Simulation summary

r²SCAN gives TlBa2TaO6 [R-3] a computed electronic band gap of 2.84 eV. Measurements on La2Te3 (I-43d) find a band gap of 1.4 eV. GGA-PBE predicts that rhombohedral La2Te3 (lanthanum(III) telluride) [R-3m] has a computed electronic band gap of 1.42 eV.